{"formula": "Ca1 S2 Y1", "sg": "P4/mmm, #123", "case": "(110) slab, d_slab = 11.0 Å", "xc": "DFT-PBEsol", "E_surf [J/m^2]": 0.6}
{"formula": "Al3 N2 Y9", "sg": "P-3m1, #164", "case": "neutral Y vacancy defect (VY) (13-fold site), supercell size: 28 atoms", "xc": "DFT-r2SCAN", "remark": "doubtful: the result may have an error that comes from the set-up or the analysis", "average outward breathing displacement of the defect's nearest neighbours [Å]": 0.049}
{"formula": "Co3 Si1", "sg": "P6_3/mmc, #194", "xc": "PBEsol+DMFT", "max. long-lived d moment (PM state) [μ_B]": 0.278, "largest instantaneous d-electron local moment [μ_B]": 1.434}
{"formula": "ordered PbS0.6Se0.4", "sg": "C2/m, #12", "case": "(100) slab, d_slab = 12.2 Å", "xc": "DFT-PBEsol", "EA [eV]": 4.1}
{"formula": "S1 Se1 Zr1", "sg": "P3m1, #156", "case": "neutral S vacancy defect (VS) (site 4 of 4), 36 atoms per supercell, pure elements as reference", "xc": "DFT (LDA)", "remark": "doubtful: it includes the strain energy of another functional's geometry", "formation energy [eV]": 3.1}
{"formula": "Al3B5P5As3", "sg": "P3m1", "case": "Hg substituting for Al (site 2 of 3), 1 in 9", "xc": "DFT-PBEsol", "substitution energy [eV]": 1.5}
{"formula": "CaYAgS3", "sg": "C2/m", "case": "Bi substituting for S (next to 4 Ag and 2 Y), 1 in 18", "xc": "DFT-HSE06", "remark": "doubtful: it includes the strain energy of another functional's geometry", "substitution energy [eV]": 3.1}
{"formula": "N3 Ru1 Ta2", "sg": "P-62m, #189", "case": "(10-10) slab, d_slab = 17.7 Å", "xc": "optB88-vdW", "workfunction [eV]": 5.0}
{"formula": "Sc2ZnAl", "sg": "P4/mmm", "case": "(110) surface, 4.7 Å film", "xc": "DFT-r2SCAN", "average DOS within approximately ±0.2 eV of the Fermi level [states/eV per atom]": 1.233}
{"formula": "La1 Sc1 Se2", "case": "film, in (11-20) orientation,, film thickness ~12 Å, plane indexed on the ordered lattice", "xc": "DFT-PBEsol", "workfunction [eV]": 2.7}
{"formula": "ordered Ba0.5Sr0.5AgTeF", "sg": "P4mm, #99", "case": "H substituting for F (HF), 1 of 8 replaced", "xc": "DFT-r2SCAN", "substitution energy [eV]": 5.3}
{"formula": "In3 P1 Sb2", "sg": "P-3m1, #164", "case": "neutral In self-interstitial (In(i)), supercell size: 24 atoms", "xc": "DFT-PBEsol", "average DOS within approximately ±0.4 eV of the Fermi level [states/eV per atom]": 0.407}
{"formula": "Ge3 Pt4 Ta1 Y2", "sg": "C222, #21", "case": "Bi substituting for Ge (BiGe) (5-fold site), 1 of 9 replaced", "xc": "mBEEF", "remark": "doubtful: it includes the strain energy of another functional's geometry", "substitution energy [eV]": 1.6}
{"formula": "BiSbOS2", "sg": "Cm", "xc": "DFT-r2SCAN", "density ρ [g cm⁻³]": 5.853, "⟨d_NN⟩ [Å]": 2.343, "cell length a [Å]": 11.15, "unit-cell edge length b [Å]": 4.101, "c-axis lattice parameter [Å]": 10.41, "conventional unit-cell parameter β [°]": 101.6}
{"formula": "Ba1 Nb7 O9", "sg": "P4/mmm, #123", "xc": "PBEsol+DMFT", "max. long-lived d moment (PM state) [μ_B]": 0.114, "largest instantaneous d-electron local moment [μ_B]": 1.578}
{"formula": "Co1 Fe1 Mn2", "sg": "I-4m2, #119", "xc": "BEEF-vdW", "remark": "doubtful", "average DOS within approximately ±0.4 eV of the Fermi level [states/eV per atom]": 1.453, "spin polarisation near the Fermi level [%]": 4.46, "maximum local spin moment [μ_B]": 1.502}